Calculated properties

tetragonal MnPdPt$_{2}$ (I4/mmm, #139) was studied in r²SCAN, where its formation energy equals -0.43 eV/atom.
Within r²SCAN, orthorhombic AlAuCaGa (Cmc2$_{1}$, #36) is found to have a bulk modulus of 77 GPa.